At the vdW-DF2 level, MeCHO adsorbed on Mo(110), with half a layer of O in threefold hollows (2×1) (coverage 0.89 × 10¹⁴ cm⁻², molecular state) shows a shortest interfacial O-Mo bond, adsorbate O to substrate Mo of 2.14 Å.

According to rev-vdW-DF2, surface-bound PO on silicon-terminated Mo3Si(110) has a nearest-neighbour O_ads–Mo_surf distance of 2.00 Å, a nearest-neighbour P_ads–Si_surf distance of 2.26 Å, a nearest-neighbour P_ads–Mo_surf distance of 2.53 Å and a d(O–P) in the adsorbate of 1.66 Å.

According to vdW-DF2, OH adsorbed at the bare (001) face of β-Mo2N (coverage 0.69 × 10¹⁴ cm⁻², molecular state) (remark: the surface is metastable, as it has a lower form) has a shortest interfacial O-Mo bond, adsorbate O to substrate Mo of 1.99 Å.